Crystal & Space group & Case & Theory & Remark & Result & measured \\
\hline
V2O5 & I4/mmm & - & PBE & - & density of states N(E) averaged over approximately E$_{F}$ ± 0.2 eV 0.301 states/eV per atom & - \\
C54 titanium disilicide & - & - & r2SCAN & doubtful: the average over energy may be far from the value at the Fermi level itself, and can even change the other way & density of states N(E) averaged over approximately E$_{F}$ ± 0.2 eV 0.346 states/eV per atom & - \\
Ga$_{6}$VNb & C2/m, #12 & - & r2SCAN & - & density of states N(E) averaged over approximately E$_{F}$ ± 0.2 eV 0.161 states/eV per atom & - \\
NiAs-type CuSn & - & -1.5% [0001] uniaxial strain & PBE & - & density of states N(E) averaged over approximately E$_{F}$ ± 0.2 eV 0.323 states/eV per atom; mean Fermi velocity ⟨v$_{F}$⟩ 11.67 10⁵ m/s & - \\
Si$_{2}$CGe & P-4m2, #115 & - & PBE & - & density of states N(E) averaged over approximately E$_{F}$ ± 0.2 eV 0.199 states/eV per atom & - \\
MnAl2B6 & C2/m & - & PBE & - & density of states N(E) averaged over approximately E$_{F}$ ± 0.2 eV 0.272 states/eV per atom; spin polarisation near the Fermi level 10.99 %; largest local magnetic moment (spin contribution) 2.110 μB & - \\
MoWZr & Imma, #74 & - & LDA (VWN) & - & density of states N(E) averaged over approximately E$_{F}$ ± 0.2 eV 0.509 states/eV per atom & - \\
C15 V$_{2}$Hf & - & - & SCAN & - & density of states N(E) averaged over approximately E$_{F}$ ± 0.2 eV 2.247 states/eV per atom & - \\
Mo$_{2}$NbSe$_{4}$ & C2/m, #12 & +1% [001] uniaxial strain & PBEsol & - & density of states N(E) averaged over approximately E$_{F}$ ± 0.2 eV 0.554 states/eV per atom; E$_{strain}$ 0.642 meV per atom; uniaxial stress (tension positive) 1.328 GPa & - \\
hcp silver & - & hexagonal close-packed starting structure & PBE & - & density of states N(E) averaged over approximately E$_{F}$ ± 0.2 eV 0.279 states/eV per atom & - \\
ReMoS$_{4}$ & R3m, #160 & under 1.5 GPa pressure & PBE+D3(BJ) & - & density of states N(E) averaged over approximately E$_{F}$ ± 0.2 eV 0.609 states/eV per atom & - \\
Sn$_{2}$FeNiSm & I-4m2, #119 & - & r2SCAN & - & density of states N(E) averaged over approximately E$_{F}$ ± 0.2 eV 1.284 states/eV per atom; spin polarisation near the Fermi level 36.89 %; largest local magnetic moment (spin contribution) 5.325 μB & - \\
Ni$_{2}$SrAs$_{2}$ & P4/nmm, #129 & - & PBE & - & density of states N(E) averaged over approximately E$_{F}$ ± 0.2 eV 0.654 states/eV per atom & - \\
MnAs (manganese arsenide) & P6$_{3}$/mmc, #194 & - & PBEsol & - & density of states N(E) averaged over approximately E$_{F}$ ± 0.2 eV 0.725 states/eV per atom; spin polarisation near the Fermi level -16.14 %; largest local magnetic moment (spin contribution) 2.507 μB & ordered moment 2.7 μB (powder, for Mn, 293 K, form factor extrapolated to H = 0, neutron diffraction) \\
NbTaTiC$_{3}$ & I4mm, #107 & - & PBE & - & density of states N(E) averaged over approximately E$_{F}$ ± 0.2 eV 0.319 states/eV per atom & - \\
B2 W$_{0.5}$Mo$_{0.5}$ & - & - & PBEsol & - & density of states N(E) averaged over approximately E$_{F}$ ± 0.2 eV 0.521 states/eV per atom; mean Fermi velocity ⟨v$_{F}$⟩ 6.400 10⁵ m/s; Hill-averaged shear modulus G$_{H}$ 145.0 GPa; polycrystalline Young's modulus (Hill) 375.0 GPa; elastic tensor component C$_{11}$ 526.0 GPa; elastic tensor component C$_{12}$ 190.6 GPa & - \\